Calculated properties

* InGaZnO₄ in the amorphous phase, O atom (bonded to 1 In and 2 Ga; 2.86 Å from the defect) at an O vacancy holding one H (charge -1; as H on metal; the missing O was bonded to 1 In and 2 Ga; nearest metals Ga at 1.5 Å, Zn at 1.6 Å, Zn at 2.3 Å, Ga at 2.5 Å and Ga at 3.0 Å): r²SCAN (remark: not checked against measurements; a learned potential made the glass; metals trap two of the electrons, and in HSE06 such forms are almost never as stable as charge +1; without the cell's charged background, about 0.2 eV higher per unit of positive charge; with the core hole its sign may differ) initial-state chemical shift of the O 1s binding energy from its mean in the defect-free film 0.40 eV, initial-state chemical shift of the O 1s XPS binding energy from the same atom's defect-free value -0.03 eV